DFT results

| Crystal | System | Method | Remark | 14N isotropic hyperfine interaction at the main spin-bearing atom, charge state -2 [MHz] |
|---|---|---|---|---|
| vacancy on the Ga site near the interface of SiO2 on both polar surfaces of Al0.25Ga0.75N | 0.8 Å into the Al0.25Ga0.75N from interface 1, the metal face, (0001), of Al0.25Ga0.75N against SiO2, at a site bonded to 3 N + 1 O | hybrid DFT (HSE06) | one site in one model; this method missed its lab check | 33.2 |